Computed values

With r2SCAN+DMFT at 600 K with no U on the anions and a fixed double counting, paramagnetic, we obtain for RbTiTe2 (R-3m) (double counting: fixed, bands: r2scan, kelvin: 600) a paramagnetic DMFT band gap of 0.0 eV and a max. long-lived local moment mz (DMFT, PM phase) of 0.81 Bohr magnetons.
Calculations on AlTiSe3 (Cmc21) with HSE06+D3 yield a calculated band gap Eg of 1.03 eV.
Calculations on Cu3O4 (P21) with r2SCAN+U yield a maximum local magnetic moment of 0.60 Bohr magnetons, a μ_0M_s of 0.00 T and a magnetic energy difference ΔE = E_other − EFM (lowest-energy other order) of -9 meV per magnetic atom.
Calculations on In4WO5 (P-1) with r2SCAN yield a volume per atom of 18.2 Å3/atom.
Calculations on Mo2ReO8 (C2/m) with r2SCAN+U yield a calculated band gap Eg of 0.42 eV.
With r2SCAN, we obtain for Nb6C (P21/m) a volume per atom of 16.4 Å3/atom.
Calculations on CaLu6SnO12 (R3) with HSE06 yield a calculated band gap including spin-orbit coupling of 5.36 eV, a density of 8.60 g/cc and an energy above the lowest-energy combination of other phases of 53 meV per atom.
With r2SCAN, we obtain for Ge2ClF3 (P212121) a calculated minimum direct band gap of 4.43 eV.
Calculations on HfAl4GeSb (P4/nmm) with r2SCAN yield a density of 6.13 g/cc, an energy above the lowest-energy combination of other phases of 259 meV per atom, an E_coh of 3.95 eV atom⁻¹ and an electronic DOS g(EF) of 0.43 per eV per atom.
Calculations on Fe3GaO6 (C2/m) with r2SCAN+U yield a maximum local magnetic moment of 3.99 Bohr magnetons, a μ_0M_s of 0.00 T and a magnetic energy difference ΔE = E_other − EFM (lowest-energy other order) of -109 meV per magnetic atom.
With r2SCAN+rVV10, we obtain for Sb2SiS5 (P-1) a volume per atom of 25.7 Å3/atom.
Calculations on DyZr3N2 (P21/c) with r2SCAN yield a volume per atom of 17.3 Å3/atom.
With r2SCAN, we obtain for La4NiAu3 (Pmm2) a net magnetic moment μ of 0.00 μ_B/atom.
With r2SCAN+U+rVV10, we obtain for RuV2O6 (P21/c) a calculated band gap Eg of 0.62 eV.
With r2SCAN, we obtain for KBaMn4Cu2As5 (I4mm) a formation energy per atom of -0.55 eV atom⁻¹.
Calculations on SrSc3As3 (P63/mmc) with r2SCAN yield a formation energy per atom of -1.15 eV atom⁻¹.
Calculations on NbCr2C2 (P-3m1) with r2SCAN yield a maximum local magnetic moment of 2.09 Bohr magnetons, a μ_0M_s of 0.00 T, an unsigned degree of spin polarisation at EF of 0.00 % and a magnetic energy difference ΔE = E_other − EFM (lowest-energy other order) of -134 meV per magnetic atom.
Calculations on CuFeRh2O5 (P-6m2) with r2SCAN+U yield a formation energy per atom of -1.10 eV atom⁻¹.
Calculations on ScAlP (P4/nmm) with r2SCAN+rVV10 yield a density of 3.21 g/cc, an energy above the lowest-energy combination of other phases of 39 meV per atom, an E_coh of 4.93 eV atom⁻¹ and an electronic DOS g(EF) of 0.21 per eV per atom.
Calculations on Ag2MgO2 (P21/c) with r2SCAN yield a volume per atom of 13.3 Å3/atom.
With PBEsol+DMFT at 600 K with a fixed double counting, paramagnetic, we obtain for NbMn4Al8 (I4/mmm) (double counting: fixed, bands: pbesol, kelvin: 600) a paramagnetic DMFT band gap of 0.0 eV, a m*/m_band (DMFT) of 1.73, a Sommerfeld coefficient γ per formula unit from DMFT of 32.6 mJ/(mol K²), a max. long-lived local moment mz (DMFT, PM phase) of 0.80 Bohr magnetons and a highest DMFT-calculated instantaneous local moment along the quantization axis of 2.07 Bohr magnetons.
Calculations on GaHf3N5 (C2/m) with r2SCAN yield a density of 9.84 g/cc and an E_coh of 6.63 eV atom⁻¹.
With r2SCAN, we obtain for Cs3BaInSn3 (C2/c) a net magnetic moment μ of 0.00 μ_B/atom.
With HSE06 fit to orders, we obtain for CuBeO2 (P42/mmc) (transition: Néel) a T_N^MF (HSE06, energy mapping) of 58 K, a θCW (HSE06, fit to magnetic configurations) of 14 K, a magnon band width W_mag (HSE06 fit to spin configurations) of 62 meV and a spin-wave velocity (HSE06, total-energy mapping) of 7.6 km/s.
With r2SCAN, we obtain for ThFeSi (P4/nmm) a formation energy per atom of -0.51 eV atom⁻¹.
With r2SCAN+U, we obtain for Ni2TiO4 (nickel orthotitanate) (Cmmm) a density of 5.17 g/cc.
Experimentally, AgNbO3 (phase not stated) has a density of 6.8 g/cm³ (theoretical (X-ray) density). Calculations on AgNbO3 (silver niobium oxide) (Fd-3m) with r2SCAN yield a density of 5.85 g/cc and an E_coh of 5.57 eV atom⁻¹.
With r2SCAN, we obtain for Tm2S3 (thulium sesquisulfide) (Immm) a formation energy per atom of -2.40 eV atom⁻¹.
With r2SCAN, we obtain for a (11-20) slab of Ti2Mn3Al (P63/mmc) a WF of 3.85 eV.
Calculations on Zr6AlGe (C2/m) with r2SCAN yield a density of 6.34 g/cc, an energy above the lowest-energy combination of other phases of 65 meV per atom, an E_coh of 5.59 eV atom⁻¹ and an electronic DOS g(EF) of 0.64 per eV per atom.
Calculations on YInN2 (P3m1) with r2SCAN yield a formation energy per atom of -0.93 eV atom⁻¹.
With r2SCAN, we obtain for Mg2MnAl3 (Ama2) a bulk modulus B of 69 GPa.